Computed values

Formula & Space group & Case & Method & Result \\
\hline
Al$_{5}$Rh$_{2}$Hf & I4/mmm & neutral aluminum self-interstitial, 40-atom cell, from the pure elements & DFT-PBEsol & E$_{form}$ 1.71 eV \\
KGeVCl$_{6}$ & P312 & neutral potassium self-interstitial, 27-atom cell & DFT-r2SCAN & total magnetization of the cell 7 Bohr magnetons; largest on-site spin moment 2.141 Bohr magnetons \\